First-principles data

crystal  case  functional  remark  ΔG_TS1 referenced to the separate reactants (Mo–F bond making and H transfer, T = 25 °C) [kJ mol⁻¹]  G(TS3, Mo-O breaking) − ΣG(isolated reactants) at 25 °C [kJ mol⁻¹]
H3O⁺-assisted cleavage of the Mo–O bond by HF in water for the MoO2(OH)-OMoO2OH cluster model of MoO3  route starting with metal binding of the new group, in 1 M pre-associated etchant with 3 extra explicit solvent waters  ωB97M-V/C-PCM//B3LYP-D4  this method missed its lab check; in ωB97M-V/SMD it lies below a neighboring minimum, so is no barrier from that side; includes the metal's uptake of water; the metal may hold too few waters; forms with a further bridge, which can be much lower, were left out  30.2  21.6